First-principles data

Formula; Symmetry; System; Theory; Remark; Result; measured
Br₄Cr₂FeInO₄; -; two-dimensional structure; HSE06; not the ground state; magnetic moment 0.92 μB/atom; -
beta-quartz O₂Si; -; +4.5% uniaxial strain along [1-100], other dimensions held; r²SCAN; -; electron effective mass 0.52 m_e; O2Si (amorphous): electron mass 0.5 m_e (film, tunnelling effective mass, thermally grown thin oxide, Fowler-Nordheim tunnelling)
rhombohedral Bi₂CoIn₂Ni; R3m, no. 160; +2.25% uniaxial strain along [0001]; PBEsol; -; "density of states within about 0.2 eV of the Fermi level 0.706 states/eV per atom; energy relative to the unstrained cell 1.190 meV/atom; uniaxial stress, positive in tension 0.734 GPa"; -
bütschliite C₂CaK₂O₆; -; +1.5% biaxial strain in the (0001) plane; r²SCAN; -; electron effective mass 1.18 m_e; -